Task: estimate the LDA (VWN) result for wurtzite zinc telluride.
Answer: directionally averaged hole effective mass (harmonic mean) 0.189 mₑ
As measured, ZnTe (F-43m) has a hole mass of 0.65 m_e (298 K).